Simulation summary

HSE06 (partly with r2SCAN force constants) + T-matrix and Boltzmann transport predicts that sodium incorporated on the gallium sublattice (Na_{Ga}) in α-Ga2O3 in R-3c (q = -2, w/o free-carrier scattering, directional avg.) (remark: the same calculation in r2SCAN missed its lab check on dopants that give free carriers; the defect's scattering is probably a little low) has a threshold defect concentration (lowering the lattice thermal conductivity at 300 K by 10%) of 1.6e+20 cm⁻³.
PBEsol + Boltzmann transport with a constant relaxation time gives BaAg2As2 (barium silver arsenide) in I4/mmm (geometry optimized at the r²SCAN level) (remark: the same calculation in r2SCAN missed its lab check on Hall coefficients for a constant mean free path; the mean Hall coefficient's sign depends on the scattering that is assumed) an ordinary weak-field Hall coefficient at 295 K (negative if electron-like) (field along a) of 10.9 ×10⁻¹⁰ m³/C, an ordinary weak-field Hall coefficient at 295 K (negative if electron-like) (field along c) of 5.14 ×10⁻¹⁰ m³/C and an ordinary weak-field Hall coefficient at 295 K (negative if electron-like) (averaged over directions) of 9.01 ×10⁻¹⁰ m³/C.
RPBE//r2SCAN+rVV10 gives the reaction F* + H* → HF (ligand's removal by adsorbed hydrogen; following HF → F* + H*) on Cu(111) clean surface (0.88 nm² simulation cell) (remark: not checked against measurements) an activation barrier of 0.96 eV and a reverse barrier (from the adsorbed products) of 1.12 eV.
HSE06 on r2SCAN geometries gives an O atom (bonded to 4 Zn; 3.02 Å from the defect) at interstitial H (charge -1; as H on metal; nearest metals Zn at 1.6 Å, Zn at 1.7 Å, Zn at 2.2 Å, Zn at 2.8 Å and Zn at 3.2 Å) in amorphous Ga-Zn-O with Ga:Zn = 1:5 (remark: such values missed their lab check; a learned potential made the glass; usually not the lowest form at this charge; includes a lasting rearrangement of the glass) a quadrupole coupling C_Q of ¹⁷O of 4.09 MHz.
B2GP-PLYP-D3(BJ)//ωB97X-D3(BJ) predicts that the loss of Br⁻ from RuBr2(CO)4 on gas-phase electron attachment to leave neutral RuBr(CO)4 (remark: not checked against measurements) has a thermochemical threshold energy at 0 K of -0.57 eV.
r2SCAN+rVV10 gives Al3/H-Si(111), with one H on every top Si atom (energetically preferred 3D or upright adsorption geometry) a shortest Al-Al distance within the cluster of 2.49 Å, a shortest distance to a surface H atom of 1.85 Å, a net Hirshfeld spin moment on the cluster of 0.9 μB and an adhesion energy against the free cluster frozen in this shape (positive if bound) of 0.63 eV.
PBE0-D3(BJ) on r2SCAN+rVV10 geometries predicts that the reaction Si-O + HBr → Si-Br + H-O of one molecule with one Si-O bond in amorphous phosphosilicate with a 1:8 phosphorus-to-silicon atom ratio (represented by Si32P4O74) (one bond selected for low E_product, r = 1.63 Å, θ(Si–O–Si) = 137°, nearest neighbors of attacked Si: 4 O, of leaving O: 2 Si) (remark: barely checked against measurements; the glass is a bond-switching model; probably about 0.2 eV too low, to judge by coupled cluster on molecules) has a transition-state energy (relative to the free gas and the empty glass) of 2.21 eV and an activation barrier (from the molecule's lowest state beside the bond) of 2.68 eV.
r2SCAN predicts that an O atom (bonded to 2 In and 1 Ga; 2.94 Å from the defect) at interstitial H (charge -1; as H on metal; nearest metals Ga at 1.6 Å, Ga at 2.5 Å, Ga at 2.5 Å, In at 2.9 Å and Ga at 3.2 Å) in amorphous In-Ga-O with In:Ga = 1:1 (remark: such values missed their lab check; a learned potential made the glass; usually not the lowest form at this charge) has a quadrupole coupling C_Q of ¹⁷O of 4.97 MHz and a field-gradient asymmetry η of 0.58.
r2SCAN predicts that an O atom (bonded to 2 In, 1 Ga and 1 Zn; 2.68 Å from the defect) at an O vacancy holding one H (charge -1; as H on metal; the missing O was bonded to 4 In; nearest metals In at 1.7 Å, In at 2.2 Å, In at 2.3 Å, In at 2.6 Å and In at 3.7 Å) in amorphous oxide with a metal composition of In:Ga:Zn = 5:1:6 (remark: such values missed their lab check; a learned potential made the glass; it may ionize in a larger cell; metals trap two of the electrons, and in HSE06 such forms are almost never as stable as charge +1) has a quadrupole coupling C_Q of ¹⁷O of 2.30 MHz and a field-gradient asymmetry η of 0.82.
r2SCAN with spin–orbit coupling + a Boltzmann size-effect model gives AuCu3-type YSn3 in Pm-3m (averaged over orientations, single crystal with fully diffuse surfaces) (remark: not checked against measurements; its bulk resistivity comes from a calculation that missed its lab check; the phonons aren't converged) a thin-film resistivity at 295 K (5 nm thick) of 43.0 μΩ cm, a thin-film resistivity at 295 K (10 nm thick) of 38.1 μΩ cm, a thin-film resistivity at 295 K (20 nm thick) of 35.8 μΩ cm and a thin-film resistivity at 295 K (50 nm thick) of 34.5 μΩ cm.
r2SCAN+rVV10 gives a free-standing (001) slab of nonpolar orthorhombic (Pbcn) HfO2 with 8 cation layers (indices based on a 4.9 × 5.7 × 5.2 Å unit cell, bare surfaces) (remark: not checked against measurements) a mean cation Bader charge in cation layer 1 (counted from the surface, mean of both faces) of 2.59 e, a mean cation Bader charge in cation layer 2 (counted from the surface, mean of both faces) of 2.66 e, a mean cation Bader charge in cation layer 3 (counted from the surface, mean of both faces) of 2.67 e and a mean cation Bader charge in cation layer 4 (counted from the surface, mean of both faces) of 2.67 e.
r2SCAN+rVV10 predicts that Al-doped polar orthorhombic Hf0.5Zr0.5O2 (Pca2₁) with Al on 6.25% of cation sites and charge-compensating vacancies on 1.56% of O sites (epitaxially strained to the (111) plane of the polar phase at -2% biaxial strain, in its own lowest-energy orientation, single Hf15Zr15Al2O63 SQS) (remark: the best-oriented polar phase is strongly distorted) has an effective coordination number of Al of 4.3, a mean bond length of Al of 1.840 Å, an effective coordination number of Hf of 6.4, a mean bond length of Hf of 2.113 Å, an effective coordination number of Zr of 6.5 and a mean bond length of Zr of 2.130 Å.
scalar-relativistic Hartree-Fock gives an isolated neutral F–Co atom pair (vs. E_cm, classical scattering on the repulsive part of V(r), lowest state found) (remark: not checked against measurements) a momentum-transfer cross section (at 100 eV) of 2.29 Å², a momentum-transfer cross section (at 300 eV) of 1.27 Å², a momentum-transfer cross section (at 1000 eV) of 0.624 Å² and a momentum-transfer cross section (at 3000 eV) of 0.283 Å².
r2SCAN with semicore states predicts that an O atom (bonded to 3 In at 2.01 to 2.19 Å) in amorphous In-Ga-Zn oxide (In:Ga:Zn = 2:1:1) (defect-free, quenched sample 7) (remark: such values missed their lab check; a learned potential made the glass) has a quadrupole coupling C_Q of ¹⁷O of 5.27 MHz.
ωB97M-V//r2SCAN+rVV10 gives the reaction (O)2AlMe* + H2O → (O)2Al(OH)* + CH4 (co-reactant's ligand exchange; following O-H* + AlMe3 → O-AlMe2* + CH4 and then O-H* + O-AlMe2* → (O)2AlMe* + CH4; the grafted Al is bonded to one Al, two O and one OH of the surface) on hydroxyl-covered α-Al2O3(0001) surface bearing 15.3 bridging OH groups nm⁻² (1.37 nm² simulation cell) (remark: r2SCAN+rVV10 missed its lab check on barriers; a higher saddle may lie on the way) an activation barrier (from the adsorbed state) of 1.25 eV, a transition-state energy (relative to the separated reactants) of 0.62 eV and a reverse barrier (from the adsorbed products) of 1.65 eV.
PBEsol on rescaled r2SCAN geometries gives H trapped at a vacancy of Nb in NbC in Fm-3m (remark: not checked against measurements) a log10 of the vacancies per host atom needed to trap half of the H (100 °C) of -27.6, a log10 of the vacancies per host atom needed to trap half of the H (400 °C) of -15.6 and a log10 of the vacancies per host atom needed to trap half of the H (800 °C) of -10.0.